| Formula | Symmetry | System | Theory | Result |
|---|---|---|---|---|
| LaPd6Bi | P4/mmm | neutral La vacancy, 32-atom cell | DFT-PBEsol | density of states within about 0.4 eV of the Fermi level 0.485 states/eV per atom |
| Nb₃Ti₂N₅ | C2/m | - | DFT-PBEsol | volume 10.0 Å³ per atom |